Simulation summary

With r2SCAN+rVV10, we obtain for C22F14 in P2_1/c ((010) biaxial strain, ε_∥ = -3%, ε_⊥ = 0) an electron band mass of 1.36 m_e.

With r2SCAN meta-GGA, we obtain for Co2Mo in I4_1/amd (remark: doubtful: it includes the strain energy of another functional's geometry) a formation energy of 0.24 eV/atom.

With r2SCAN+D3(BJ), we obtain for Ga5In3S3Se5 in P3m1 ((0001)-plane biaxial strain: -1.5%) an electron band mass of 0.18 m_e.

Calculations on Co4FePt in P6/mmm with r2SCAN meta-GGA yield a formation energy of -0.08 eV/atom.

With r2SCAN meta-GGA, we obtain for BaHIS in P6_3mc a cell volume per atom of 34.1 Å3/atom.

With DFT (PBEsol), we obtain for B6Ta4V in Cmmm a DOS near E_F (about ±0.4 eV) of 0.312 states/eV per atom.

With HSE06+BSE, we obtain for Kr in Fm-3m a lowest direct exciton binding energy of 2.006 eV, an energy of the first bright exciton of 6.645 eV and a n at 589 nm including e–h interaction of 1.480. Measurements on Kr (solid, Fm-3m) find an exciton binding energy of 1.5 eV (single crystal, n=1 Frenkel exciton) and a refractive index of 1.367 (at 589 nm, 67 K).

Calculations on CdMgO6Zn4 in P3 with LMBJ yield a hole effective mass (harmonic mean over directions) of 1.228 m_e.

With GW (G₀W₀@r2SCAN), we obtain for BaO5Ti2 in Pnma ((100)-plane biaxial strain: +0.75%) a calculated direct band gap of 5.026 eV.

With WC, we obtain for CuMo7 in P4/mmm a calculated bandgap of 0.00 eV.

With MACE-MPA-0 (machine-learned potential), we obtain for MnNb4Ru in Amm2 a cell volume per atom of 16.3 Å3/atom.

With r2SCAN meta-GGA, we obtain for epsilon-FeSi in P213 (-3% biaxial strain in the (110) plane) a strong optical absorption onset E_onset at 10 μm⁻¹ of 0.809 eV, a R at 589 nm of 48.27 %, a 589 nm refractive index of 4.329, an optical constant k at λ = 589 nm of 2.253, a 193 nm refractive index of 2.958 and an optical constant k at λ = 193 nm of 2.144.